[hybrid DFT (HSE06)] 4H-carborundum, Si–Ti complex (SiC–TiSi), 4H polytype, charge +1, spin 1/2, on the quasi-cubic site of C and the quasi-cubic site of Si, about C3v symmetry, nucleus: Ti with 4 C at 1.97 to 2.16 Å and 4 Si at 2.49 to 2.57 Å, part of the defect, 2.49 Å from the atom with the most spin: site spin magnetisation (Voronoi-cell integration) = 0.211 electrons, PAW-sphere s spin population of the atom = 0.001 electrons, p-orbital spin population in the atom's PAW sphere = 0.017 electrons, d-orbital spin population in the atom's PAW sphere = 0.164 electrons
[RPBE ΔSCF on r2SCAN+rVV10 geometries] Ru(0001), with a full layer of H in fcc hollows, Si atom (bonded to H and N, and to 3 Ru of the surface) of intact adsorbed SiH3(NEt2), coverage 0.99 per nm² (remark: its lab check passed, but had no case like this): binding energy of the Si 2p3/2 photoemission line (zero at the Fermi level, calibrated using one measured line) = 100.38 eV
[HSE06 on r2SCAN+rVV10 geometries] free-standing (100) slab of antipolar orthorhombic (Pbca) Hf₀.₅Zr₀.₅O₂ with 6 cation layers, 3 H₂O adsorbed on each side of the slab per 27 Å² cell, Hf and Zr on alternating planes, indexed to a 10.0 × 5.2 × 5.1 Å bulk cell (remark: not checked against measurements): total energy referenced to the bulk monoclinic (P21/c) crystal and isolated H₂O molecules at T = 0 K = -31.4 meV per cation
[HSE06 on r2SCAN geometries] amorphous oxide of In and Ga in the atomic ratio 1:2, Ga atom (bonded to 4 O; 3.59 Å from the defect) at an O vacancy holding two H (charge 0; as two H on metals; the missing O was bonded to 2 In and 1 Ga; nearest metals Ga at 1.9 Å, Ga at 2.7 Å, In at 2.9 Å, Ga at 3.2 Å and In at 3.3 Å) (remark: such values missed their lab check; a learned potential made the glass; the sign means little, as η is near 1): ⁷¹Ga quadrupole coupling constant (C_Q) = -24.6 MHz
[PBEsol on r2SCAN geometries] clean Cu(111) surface after addition of 4.6 N/nm², recoil ejection of N from the surface, N bonded to 4 Cu atoms of the slab and 0.03 Å lower than the highest atom, initial velocity along the outward normal, 0.66 nm² supercell, T = 0 K (remark: the same calculation in r2SCAN missed its lab check on differences between elements' cohesive energies): E_removal (neutral N to infinite separation, unrelaxed) = 5.62 eV
[DFT (PBEsol)] diffusion of the pair of substitutional P and a vacancy on Al sites along the (211) twin boundary in θ-CuAl2 (remark: not checked against measurements): defect segregation energy with respect to bulk CuAl₂ (negative = bound) = -0.68 eV
[G0W0@ωB97X-D3(BJ)//ωB97X-D3(BJ)] gaseous ZrF2(NMe2), name: (dimethylamido)difluorozirconium (remark: not checked against measurements): binding energy of occupied level 7 counted down from the HOMO, degenerate levels counted once = 14.4 eV, binding energy of occupied level 8 counted down from the HOMO, degenerate levels counted once = 14.7 eV, binding energy of occupied level 9 counted down from the HOMO, degenerate levels counted once = 15.2 eV, binding energy of occupied level 10 counted down from the HOMO, degenerate levels counted once = 15.7 eV, binding energy of occupied level 11 counted down from the HOMO, degenerate levels counted once = 16.0 eV, binding energy of occupied level 12 counted down from the HOMO, degenerate levels counted once = 16.3 eV
[LAK on r2SCAN geometries] amorphous Ga-Zn oxide (Ga:Zn = 5:1), O atom (bonded to 3 Ga; 2.64 Å from the defect) at an O vacancy holding two H (charge +2; as one H on metal and a hydroxyl; the missing O was bonded to 3 Ga; nearest metals Ga at 1.6 Å, Ga at 2.6 Å, Ga at 3.0 Å, Ga at 3.3 Å and Ga at 3.3 Å) (remark: such values missed their lab check; a learned potential made the glass; the sign means little, as η is near 1): NQCC C_Q for ¹⁷O = 4.16 MHz
[r2SCAN ΔSCF on r2SCAN+rVV10 geometries] uncovered (110) face of tungsten, surface W atom (bonded to 10 W, and to Cl of the adsorbate; level with the adsorbate-free surface's top heavy atom; one of 3 alike) beside the adsorbed product of the step AlCl3 → AlCl2* + Cl*, θ = 0.88 nm⁻² (remark: its lab check passed, but had no case like this; the product may have lower forms): binding energy of the W 4f7/2 photoemission line (zero at the Fermi level, calibrated using one measured line) = 31.23 eV, W 4f7/2 binding energy shift relative to the substrate peak = -0.16 eV, W 4f7/2 CLS in the initial-state approximation, relative to the substrate peak = 0.03 eV, final-state component of the W 4f7/2 CLS (referenced to the substrate line) = -0.19 eV
[rev-vdW-DF2] hydroxylated (1̄11) surface of monoclinic HfO₂ with 2.3 terminal OH/nm² and 2.3 bridging OH/nm², band of the S-O stretch of O bonded to S (one mode per cell) at the reacting site after the step OH* + MeSO3H → O3SMe* + H2O, supercell cross-section 1.3 nm² (remark: not checked against measurements; the product may have lower forms): IR intensity per cell with the field normal to the surface = 33 km/mol
[PBEsol ΔSCF on r2SCAN+rVV10 geometries] Si₃N₄(0001) (β phase, NH₂: 6.0 nm⁻², NH: 6.0 nm⁻²), N atom (in C4H13N2Si; bonded to H, C and Si; donating an H bond to N) of the adsorbed product of the step N-SiH2(NHtBu)* + NH2 → N-SiH(NH2)(NHtBu)* + H (earlier: SiH2(NHtBu)2 binds at N-H and loses NHtBu as tBuNH2), θ = 0.67 nm⁻² (remark: its lab check passed, but had no case like this; the product may have lower forms): N 1s BE (vs. E_vac of the adsorbate-free surface, one-point calibration to experiment) = 402.04 eV, N 1s binding energy shift relative to the substrate peak = 1.49 eV
[RPBE on rescaled r2SCAN geometries] hafnium disilicide (space group Cmcm), freestanding 3.16-nm-thick (010)-oriented thin film, [100] transport at 300 K, 21 atomic layers, two Si-terminated surfaces with an as-cut outer Si–Hf interlayer distance of 2.10 Å (remark: not checked against measurements): ballistic conductance per unit width at E − E_F = -0.2 eV = 15.7 G₀/nm, ballistic conductance per unit width at E − E_F = -0.1 eV = 15.6 G₀/nm, ballistic conductance per unit width at E − E_F = +0.1 eV = 15.6 G₀/nm, ballistic conductance per unit width at E − E_F = +0.2 eV = 18.1 G₀/nm